DD-RSH-CAM gives an interstitial Mg atom in Bi3SbTe6 (space group R-3m) (an ordered alloy) a r_min(Mg–Te), charge state q = +2 of 2.91 Å.